Computed values

As vacancy with added F near the Al2O3/Ga-terminated GaAs(001) interface, 1.7 Å into the GaAs from interface 1, the upper cation-terminated (001) face of GaAs against Al2O3 by TASK (remark: one site in one model; includes a wider rearrangement of the stack; its depth differs with its charge; the same calculation in HSE06 missed its lab check) => transition level above valence band of GaAs (+2/0) 0.09 eV, transition level above valence band of GaAs (0/-2) 0.93 eV